Compound  Case  Method  Remark  Formation energy (against H2O(g) and H2(g)) [eV]  Change in adsorption energy from the clean surface (positive if weaker) [eV]
oxygen adatom on oxygen-precovered ruthenium (101̄5) (8.9 × 10¹⁴ preadsorbed atoms/cm²)  in-plane cell area 1.35 nm²  optB88-vdW//rev-vdW-DF2  the same calculation in rev-vdW-DF2 missed its lab check on clean surfaces; the layer rearranges into a higher form than its reference, and a lower one may exist; the search may have missed a lower arrangement of the layer  0.54  1.37